Within r2SCAN+rVV10, the band of the symmetric Si-H stretch of SiH2 bonded to Cl and Si (one mode per cell) at the reacting site after the step SiH2Cl2(g) → SiH2Cl* + Cl* (at the two atoms of one dimer (bare Si and bare Si)) on Si(001)-2×1 with adsorbed H on all spectator sites (2.4 nm² cell) (remark: the product may have lower forms) is found to have an average length of the bonds undergoing the stretching vibration of 1.484 Å and a Cartesian force constant of the bonded pair projected onto the bond axis of 16.8 eV/Å².
Within rev-vdW-DF2, the band of the antisymmetric C-H stretch of CH3 bonded to Si (11 modes per cell) on amorphous SiO2 with 4.1 Si-CH3 per nm² (1.5 nm² cell) (remark: one small patch, and a learned potential made the glass) is found to have an average length of the bonds undergoing the stretching vibration of 1.100 Å.
The band of the Si-O stretch of O bonded to two Hf and Si (mixed with the skeletal bend at Si bonded to three C and O; one mode per cell) at the reacting site after the step O-H* + SiMe3(NMe2) → O-SiMe3* + HNMe2 on hydroxylated monoclinic HfO₂(001) slab carrying 7.6 bridging OH groups per square nanometer (1.1 nm² cell) was studied in r2SCAN+rVV10 (remark: the product may have lower forms), where its average length of the bonds undergoing the stretching vibration equals 1.665 Å, its Cartesian force constant of the bonded pair projected onto the bond axis equals 20.0 eV/Å² and its share of the assigned vibration in the band equals 53 %.
Within rev-vdW-DF2, the band of the Mo-Cl stretch of Cl bonded to Mo (mixed with the skeletal bend at Mo bonded to Cl, two O and Si; one mode per cell) at the reacting site after the step Si-H* + MoO2Cl2 → Si-MoO2Cl* + HCl on Si0.5Ge0.5(100)-(2×1), with one H on each dimer atom (1.2 nm² cell) (remark: one random arrangement of the alloy; the product may have lower forms) is found to have an average length of the bonds undergoing the stretching vibration of 2.277 Å.
The band of the Ge-O stretch of O bonded to Ge and Mo (mixed with the skeletal bend at Mo bonded to Cl and three O; one mode per cell) at the reacting site after the step O-H* + MoO2Cl2 → O-MoO2Cl* + HCl on Ge(100)-(2×1), with one OH and one H on each dimer, and every OH on the same side of the row (1.3 nm² cell) was studied in r2SCAN+rVV10 (remark: the product may have lower forms), where its average length of the bonds undergoing the stretching vibration equals 1.838 Å, its Cartesian force constant of the bonded pair projected onto the bond axis equals 11.9 eV/Å² and its share of the assigned vibration in the band equals 44 %.
Within r2SCAN+rVV10, the band of the antisymmetric N-H stretch of hydrogen-bonded NH2 bonded to Si (one mode per cell) at the reacting site before the step N-MoF5* + NH3 → N-MoF4(NH2)* + HF (earlier: MoF6 binds at N-H and loses F as HF; one surface proton had also moved) on β-Si₃N₄(0001) with 6.0 NH₂/nm² and 6.0 NH/nm² (1.5 nm² cell) is found to have an average length of the bonds undergoing the stretching vibration of 1.013 Å, a Cartesian force constant of the bonded pair projected onto the bond axis of 41.2 eV/Å² and a hydrogen-to-nitrogen distance in the hydrogen bond of 2.18 Å.
Within DFT-PBEsol, the band of the O-H stretch of OH bonded to two Al (the lower in wavenumber of 2 such; one mode per cell) at the reacting site before the step O-H* + SiMe3(NMe2) → O-SiMe3* + HNMe2 on hydroxylated alpha-Al₂O₃ (0001) carrying 15.3 × 10¹⁴ bridging OH/cm² (1.4 nm² cell) is found to have an average length of the bonds undergoing the stretching vibration of 0.973 Å.